DFT results

Q: What does r2SCAN+rVV10 give for monoclinic Sn(NH₂)₂F₂ (C2/m)?
A: The elastic stiffness constant C11 is 115 GPa, the elastic stiffness constant C12 is 8.6 GPa, the elastic stiffness constant C13 is 28.4 GPa, the elastic stiffness constant C22 is 193 GPa, the elastic stiffness constant C23 is 18.5 GPa and the elastic stiffness constant C33 is 57.0 GPa.

Q: What does r2SCAN+U give for cubic Li₄Cu₃AcF₁₂ (Im-3)?
A: The V/N is 10.6 Å3/atom.

Task: estimate the HSE result for tetragonal RbNa₃SnO₄ (I4₁/a).
Answer: calculated minimum vertical gap between the valence and conduction bands 3.99 eV, calculated band gap with SOC 3.97 eV and calculated lowest direct energy gap with spin–orbit effects 3.97 eV

Q: What does r²SCAN give for tetragonal VOF₃ (P4₁)?
A: The effective mass of electrons along the crystallographic c axis is 46 m_e.

Q: What does r²SCAN give for MgCu5In2 (P4/mmm)?
A: The shear elastic modulus is 35.9 GPa, the Young's modulus E is 96.8 GPa, the Poisson ratio (ν) is 0.35, the mass density is 8.05 g/cm^3, the incompressibility K is 106 GPa and the universal elastic anisotropy index is 5.6.

Q: What does r²SCAN give for orthorhombic TaCrB₂ (Amm2)?
A: The Ta-5d N(EF) per eV per Ta atom is 0.52, the Cr-3d N(EF) per eV per Cr atom is 1.30 and the B-2p N(EF) per eV per B atom is 0.11.

Q: What does r2SCAN+rVV10 give for triclinic C₆H₈O₄Zn (P-1)?
A: The Pugh ratio (K/G) is 1.97, the longitudinal wave velocity is 4.17 km s⁻¹, the transverse acoustic velocity is 2.30 km s⁻¹, the average acoustic velocity is 2.56 km s⁻¹, the Debye temperature θD is 365 K and the κL,min is 1.1 W/(m·K).

Task: estimate the r²SCAN result for monoclinic Ba₄Nb₂₅O₄₀ (P2/m).
Answer: V/N 13.1 Å3/atom